YZr3Al8 [R3m] | PBEsol | bulk modulus 110 GPa